Computed values

Formula, Symmetry, Case, Theory, Result
AlInAsSb, Pmm2, +2.4% biaxial strain in the (001) plane, PET-MAD-S 1.6 (machine-learned potential), E_strained − E_unstrained 7.373 meV/atom; mean in-plane stress (negative in compression) 1.693 GPa
cristobalite-type BPO4, I-4, +2.25% biaxial strain in the (001) plane, AM05, E_strained − E_unstrained 1.801 meV/atom; mean in-plane stress (negative in compression) 1.872 GPa
GaIn5NAs5, Cm, -0.75% uniaxial strain along [001], PET-OMat-S (machine-learned potential), E_strained − E_unstrained 0.252 meV/atom; tension-positive uniaxial stress -0.417 GPa
alpha-Zn3P2, -, +1% biaxial strain in the (100) plane, PET-OMAD-S+D3(BJ) (machine-learned potential), E_strained − E_unstrained 1.601 meV/atom; mean in-plane stress (negative in compression) 1.483 GPa
B1 PbTe, -, -1% uniaxial strain along [001], GFN1-xTB (tight binding), E_strained − E_unstrained 3.126 meV/atom; tension-positive uniaxial stress -3.387 GPa
In2EuAs2, P63/mmc, +1% uniaxial strain along [1-100], MACE-MPA-0 (machine-learned potential), E_strained − E_unstrained 0.552 meV/atom; tension-positive uniaxial stress 0.617 GPa
Al3Ga3In2N8, Pm, -0.5% biaxial strain in the (001) plane, PET-OMAD-S (machine-learned potential), E_strained − E_unstrained 0.656 meV/atom; mean in-plane stress (negative in compression) -1.777 GPa
NiPdGeSi, P21/m, +1.5% biaxial strain in the (001) plane, CHGNet 0.3.0 (machine-learned potential), E_strained − E_unstrained 1.840 meV/atom; mean in-plane stress (negative in compression) 0.416 GPa
Mn6ScGe6, P6/mmm, +1% uniaxial strain along [1-100], PET-OMat-S (machine-learned potential), E_strained − E_unstrained 1.012 meV/atom; tension-positive uniaxial stress 2.303 GPa
Pb2ZrTiO6, P4mm, -0.8% biaxial strain in the (001) plane, PBEsol, E_strained − E_unstrained 0.853 meV/atom; mean in-plane stress (negative in compression) -1.249 GPa
AgO4I, I-42m, +1% biaxial strain in the (001) plane, PBE+D3(BJ), E_strained − E_unstrained 0.485 meV/atom; mean in-plane stress (negative in compression) 0.629 GPa
NbRuBa2O6, P4/mmm, "+3% biaxial strain in the (001) plane, other dimensions held", SevenNet-l3i5 (machine-learned potential), E_strained − E_unstrained 27.76 meV/atom; mean in-plane stress (negative in compression) 9.880 GPa
ordered Ta0.6Nb0.4C, Cm, +1% uniaxial strain along [001], SevenNet-l3i5 (machine-learned potential), E_strained − E_unstrained 1.157 meV/atom; tension-positive uniaxial stress 3.149 GPa
Si6C5Ge, Cm, +1% biaxial strain in the (001) plane, PET-OMAD-S (machine-learned potential), E_strained − E_unstrained 3.220 meV/atom; mean in-plane stress (negative in compression) 4.288 GPa
MoZrTi2C4, C2/m, "+2.25% biaxial strain in the (001) plane, other dimensions held", PET-OMat-S (machine-learned potential), E_strained − E_unstrained 20.18 meV/atom; mean in-plane stress (negative in compression) 12.52 GPa
wurtzite GaSb, -, +0.5% biaxial strain in the (0001) plane, PBEsol, E_strained − E_unstrained 0.465 meV/atom; mean in-plane stress (negative in compression) 0.589 GPa
SnZnO3, C2/m, -2% uniaxial strain along [010], PBEsol, E_strained − E_unstrained 3.625 meV/atom; tension-positive uniaxial stress -4.609 GPa
SnGe4SSe4, C2/m, "+1.5% biaxial strain in the (001) plane, other dimensions held", rev-vdW-DF2, E_strained − E_unstrained 4.410 meV/atom; mean in-plane stress (negative in compression) 1.942 GPa
ordered Mg0.75Zn0.25O, C2/m, +6.75% shear strain between [100] and [010], PET-OMAD-S+D3(BJ) (machine-learned potential), E_strained − E_unstrained 13.46 meV/atom; shearing stress 6.950 GPa
Janus SnSSe, -, +0.8% biaxial strain in the (0001) plane, PBE+D3(BJ), E_strained − E_unstrained 1.204 meV/atom; mean in-plane stress (negative in compression) 0.989 GPa
Sn4Ni3, C2/m, -1% biaxial strain in the (100) plane, PET-OMat-S (machine-learned potential), E_strained − E_unstrained 1.669 meV/atom; mean in-plane stress (negative in compression) -1.522 GPa
spinel In2CdO4, Fd-3m, +1.5% biaxial strain in the (001) plane, PBEsol, E_strained − E_unstrained 2.235 meV/atom; mean in-plane stress (negative in compression) 2.003 GPa
trigonal Te, -, +2% biaxial strain in the (0001) plane, PBE+D4, E_strained − E_unstrained 3.359 meV/atom; mean in-plane stress (negative in compression) 0.777 GPa
α-Co, -, "+1.6% biaxial strain in the (0001) plane, other dimensions held", PET-OMat-S (machine-learned potential), E_strained − E_unstrained 6.946 meV/atom; mean in-plane stress (negative in compression) 6.347 GPa